Computed values

crystal  symmetry  system  method  remark  result  observed
yttrium manganese iron phosphide YMnFeP2  No. 119  -  r2SCAN with spin–orbit coupling  -  orbital moment μ_L of Mn with magnetisation parallel to [110] 0.023 μ_B; orbital moment μ_L of Fe with magnetisation parallel to [110] 0.049 μ_B; orbital moment μ_L of Mn for spins parallel to the c axis 0.020 μ_B; orbital moment μ_L of Fe for spins parallel to the c axis 0.046 μ_B  -
TaV2Ir intermetallic  No. 131  193Ir Mössbauer spectrum  r2SCAN  -  ΔE_Q(Ir) -1.38 mm/s; principal component of the electric field gradient at the iridium site -8.80 ×10²¹ V/m²; quadrupole asymmetry parameter for iridium 0.30  -
Tl2PuS2Cl2  No. 63  -  r2SCAN+rVV10  -  atomization energy per atom 3.85 eV atom⁻¹; mass density 6.53 g/cm3  -
Rh3Ir3Pt intermetallic  No. 148  -  r2SCAN  -  principal component of the electric field gradient at the iridium site -1.45 ×10²¹ V/m²; quadrupole asymmetry parameter for iridium 0.93; modulus of the iridium nuclear quadrupole coupling e²Qq/h 28.5 MHz; Ir NQR frequency ν_NQR (highest line) 16.2 MHz  -
lanthanum iron silicide LaFe2Si  No. 160  -  r2SCAN with spin–orbit coupling  -  magneto-crystalline anisotropy energy density K_MCA 0.50 MJ/m³; MCA energy 0.12 meV per magnetic atom; anisotropy field 2.2 T; hardness parameter κ 1.39; theoretical maximum energy product 64 kJ/m³  -
Mg6AuZn2 intermetallic  No. 164  -  r2SCAN  -  principal component of the electric field gradient at the gold site 4.44 ×10²¹ V/m²; quadrupole asymmetry parameter for gold 0.00; modulus of the gold nuclear quadrupole coupling e²Qq/h 58.8 MHz; Au NQR frequency ν_NQR (highest line) 29.4 MHz  -
vysotskite (PdS)  P42/m  -  GW (G₀W₀@HSE06)  -  calculated smallest direct band-gap energy E_g,dir 1.06 eV; calculated E_g (with SOC) 0.86 eV; calculated smallest same-k valence-to-conduction gap with SOC 0.99 eV  band gap = 1.6 eV
Cr2ZrSbO8  No. 65  -  HSE06  -  calculated band gap E_g 0.52 eV  -
Zr2FeCu intermetallic  No. 123  -  r2SCAN  With all its spins parallel, the crystal lies 6.4 meV per spin above this order in r2SCAN, which is far more than in the model. So its spins don't follow the model, and none of these values can be relied on  mean spins by Hirshfeld partitioning (Fe) 1.72 μB  -
Zr3Co2Rh  P4/mmm  -  r2SCAN with spin–orbit coupling  -  magneto-crystalline anisotropy energy density K_MCA 0.0006 MJ/m³; MCA energy 0.0002 meV per magnetic atom  -
ordered Bi2Se1.5S1.5  No. 26  p-type carriers  r2SCAN with spin–orbit coupling  The undoped crystal's own electrons and holes change the coefficient by 10 μV/K or more up to 10¹⁹ per cm³ at 900 K, and the second set's often at heavier doping and lower temperature too. Those values hang on the gap, and on giving electrons and holes the same relaxation time. r2SCAN usually makes a gap too narrow. HSE06 gives these bands a gap of 1.11 eV  maximum S²σ/τ at 600 K 13 ×10¹⁰ W/(m K² s); maximum S²σ/τ at 900 K 24 ×10¹⁰ W/(m K² s)  -
Ni2Pt2Cu  Immm  -  r2SCAN with spin–orbit coupling  -  orbital moment μ_L of Ni for spins parallel to the c axis 0.043 μ_B; orbital moment μ_L of Pt for spins parallel to the c axis 0.053 μ_B; m_orb(Pt) for M ∥ b 0.052 μ_B  -